Compound & Space group & observed & Theory & Result \\
\hline
CaAl4O7 & C2/c & refractive index 1.64 (single crystal, approximate, 0.4% Nd), size of the birefringence 0.035 (monoclinic, single crystal, at 589 nm) & r²SCAN shifted to the HSE06 gap & long-wavelength refractive index 1.61; high-frequency dielectric constant 2.58; n at 589 nm 1.62; birefringence Δn at long wavelengths 0.018; birefringence at a wavelength of 589 nm 0.019; Abbe's number 65 \\
Na2Sr3CeS6 & C2/m & - & r²SCAN+rVV10 shifted to the HSE06 gap & long-wavelength refractive index 2.20; high-frequency dielectric constant 4.86; n at 589 nm 2.40; birefringence Δn at long wavelengths 0.048; birefringence at a wavelength of 589 nm 0.077; direct absorption edge (α = 1 μm⁻¹) 2.63 eV \\
Zr2CoIrBi2 & Pm & - & r²SCAN shifted to the HSE06 gap & long-wavelength refractive index 4.17; high-frequency dielectric constant 17.4; n at 589 nm 5.56; birefringence Δn at long wavelengths 0.016; birefringence at a wavelength of 589 nm 0.108; direct absorption edge (α = 1 μm⁻¹) 1.53 eV \\
FrKH4 & P1 & - & r²SCAN shifted to the HSE06 gap & long-wavelength refractive index 1.65; high-frequency dielectric constant 2.73; n at 589 nm 1.71; birefringence Δn at long wavelengths 0.055; birefringence at a wavelength of 589 nm 0.063; Abbe's number 15 \\
Bi4CoFe3O12 & P1 & - & r²SCAN+U shifted to the HSE06 gap & long-wavelength refractive index 2.48; high-frequency dielectric constant 6.14; n at 589 nm 2.63; birefringence Δn at long wavelengths 0.127; birefringence at a wavelength of 589 nm 0.173; direct absorption edge (α = 1 μm⁻¹) 2.75 eV \\
Ru2ZrGe & Fm-3m & - & r²SCAN shifted to the HSE06 gap & long-wavelength refractive index 5.04; high-frequency dielectric constant 25.4; n at 589 nm 5.37; direct absorption edge (α = 1 μm⁻¹) 0.70 eV; calculated E_onset − E_g 0.06 eV; direct absorption edge (α = 10 μm⁻¹) 1.53 eV \\
C12H10Br3N3O2 & P-1 & - & r²SCAN+rVV10 shifted to the HSE06 gap & long-wavelength refractive index 1.99; high-frequency dielectric constant 3.97; n at 589 nm 2.07; birefringence Δn at long wavelengths 0.647; birefringence at a wavelength of 589 nm 0.845; direct absorption edge (α = 1 μm⁻¹) 2.02 eV \\
Fe6O7F5 & Pm & - & r²SCAN+U shifted to the HSE06 gap & long-wavelength refractive index 2.27; high-frequency dielectric constant 5.15; n at 589 nm 3.38; birefringence Δn at long wavelengths 0.501; birefringence at a wavelength of 589 nm 2.192; direct absorption edge (α = 1 μm⁻¹) 2.09 eV \\
CaTm2S4 & Pnma & - & r²SCAN shifted to the HSE06 gap & long-wavelength refractive index 2.35; high-frequency dielectric constant 5.54; n at 589 nm 2.48; birefringence Δn at long wavelengths 0.077; birefringence at a wavelength of 589 nm 0.097; direct absorption edge (α = 1 μm⁻¹) 3.27 eV \\
CuPdF4 & P21/c & - & r²SCAN shifted to the HSE06 gap & long-wavelength refractive index 1.85; high-frequency dielectric constant 3.43; n at 589 nm 1.97; birefringence Δn at long wavelengths 0.205; birefringence at a wavelength of 589 nm 0.220; Abbe's number 6.1 \\
C12H20Cl2ORuS & P-1 & - & r²SCAN+rVV10 shifted to the HSE06 gap & long-wavelength refractive index 1.79; high-frequency dielectric constant 3.19; n at 589 nm 1.82; birefringence Δn at long wavelengths 0.078; birefringence at a wavelength of 589 nm 0.098; Abbe's number 28 \\
CsTl2IF2 & P21/m & - & r²SCAN shifted to the HSE06 gap+SOC & long-wavelength refractive index 2.03; high-frequency dielectric constant 4.13; n at 589 nm 2.13; birefringence Δn at long wavelengths 0.119; birefringence at a wavelength of 589 nm 0.161; Abbe's number 13 \\
Ba2AlMoO6 & I4/mmm & - & r²SCAN+U shifted to the HSE06 gap & long-wavelength refractive index 2.24; high-frequency dielectric constant 5.01; n at 589 nm 2.34; birefringence Δn at long wavelengths 0.119; birefringence at a wavelength of 589 nm 0.133; direct absorption edge (α = 1 μm⁻¹) 3.11 eV \\
C3H3CuN2 & P21/c & - & r²SCAN+rVV10 shifted to the HSE06 gap & long-wavelength refractive index 1.76; high-frequency dielectric constant 3.10; n at 589 nm 1.81; birefringence Δn at long wavelengths 0.196; birefringence at a wavelength of 589 nm 0.201; Abbe's number 20 \\
Ba4Bi2O & P21/m & - & r²SCAN+rVV10 shifted to the HSE06 gap & long-wavelength refractive index 3.05; high-frequency dielectric constant 9.32; n at 589 nm 3.98; birefringence Δn at long wavelengths 0.105; birefringence at a wavelength of 589 nm 0.631; direct absorption edge (α = 1 μm⁻¹) 1.23 eV \\
KSrNpO4 & I4mm & - & r²SCAN shifted to the HSE06 gap & long-wavelength refractive index 1.86; high-frequency dielectric constant 3.46; n at 589 nm 1.90; birefringence Δn at long wavelengths 0.081; birefringence at a wavelength of 589 nm 0.073; Abbe's number 27 \\